First-principles data

Calculations on Ga₂HgS₂ (space group P3m1) with r²SCAN+rVV10 yield an average volume per atom of 23.2 A^3/atom.
With r²SCAN+rVV10, we obtain for WMgNa₄O₆ (space group P1̄) an average volume per atom of 11.2 A^3/atom.
Calculations on BiGa3O6 (space group Pbcm) with DFT-r2SCAN yield an average volume per atom of 10.9 A^3/atom.
With r²SCAN+rVV10, we obtain for GeWO₅ (space group P2₁2₁2₁) an average volume per atom of 14.9 A^3/atom.